Calculated properties

Within DFT-LDA, trigonal PbGe8Si3 (P3m1) (at 4 GPa) (remark: without LO-TO splitting) is found to have a highest-frequency Γ mode without LO–TO splitting of 410 1/cm.

Within PET-OMat-S (machine-learned potential), B2AsN (P-4m2) (at 2 GPa) (remark: without LO-TO splitting) is found to have a highest-frequency Γ mode without LO–TO splitting of 812 1/cm.

trigonal In2AlN2P (P3m1) was studied in DFT (PBEsol) (remark: without LO-TO splitting), where its highest-frequency Γ mode without LO–TO splitting equals 717 1/cm.

Within r2SCAN meta-GGA, trigonal CaMgAu2In2 (P-3m1) (remark: without LO-TO splitting) is found to have a highest-frequency Γ mode without LO–TO splitting of 210 1/cm.

Lu2CoNi3 (R-3m) was studied in PET-OMat-S (machine-learned potential) (remark: without LO-TO splitting), where its highest-frequency Γ mode without LO–TO splitting equals 278 1/cm.

Within DFT (PBEsol), tetragonal MgBeGe2P4 (I-4) (-2.4% biaxial strain in the (001) plane) (remark: without LO-TO splitting) is found to have a highest-frequency Γ mode without LO–TO splitting of 566 1/cm.

trigonal CrTiSi3C5 (P3m1) (-0.5% biaxial strain in the (0001) plane) was studied in DFT (PBEsol) (remark: without LO-TO splitting), where its highest-frequency Γ mode without LO–TO splitting equals 820 1/cm.

cubic Cr3Al (Fm-3m) was studied in r2SCAN meta-GGA (remark: doubtful; without LO-TO splitting), where its highest-frequency Γ mode without LO–TO splitting equals 358 1/cm.

orthorhombic Sc4Mo2AsTe (Cmmm) was studied in DFT (PBEsol) (remark: without LO-TO splitting), where its highest-frequency Γ mode without LO–TO splitting equals 272 1/cm.

Within PET-OMAD-S (machine-learned potential), orthorhombic TaTi3Mo4 (Pmm2) (remark: without LO-TO splitting) is found to have a highest-frequency Γ mode without LO–TO splitting of 329 1/cm.

monoclinic ZrScRh10 (C2/m) was studied in DFT (PBEsol) (remark: without LO-TO splitting), where its highest-frequency Γ mode without LO–TO splitting equals 254 1/cm.

orthorhombic MgZn3Se3Te (Pmm2) (on the lattice of CdZn3Se3Te) was studied in r2SCAN meta-GGA (remark: without LO-TO splitting), where its highest-frequency Γ mode without LO–TO splitting equals 311 1/cm.

trigonal indium(II) telluride (P-3m1) was studied in PET-MAD-S 1.6+D3(BJ) (machine-learned potential) (remark: without LO-TO splitting), where its highest-frequency Γ mode without LO–TO splitting equals 205 1/cm.

trigonal bismuth oxysulphide (P-3m1) (+2% biaxial strain in the (0001) plane, other dimensions held) was studied in DFT (PBEsol) (remark: without LO-TO splitting), where its highest-frequency Γ mode without LO–TO splitting equals 370 1/cm.

hexagonal Ti3SnN2 (P63/mmc) was studied in DFT (PBEsol) (remark: without LO-TO splitting), where its highest-frequency Γ mode without LO–TO splitting equals 537 1/cm.

Mg2Zr2Al (I4/mmm) was studied in HSE12 (remark: without LO-TO splitting), where its highest-frequency Γ mode without LO–TO splitting equals 316 1/cm.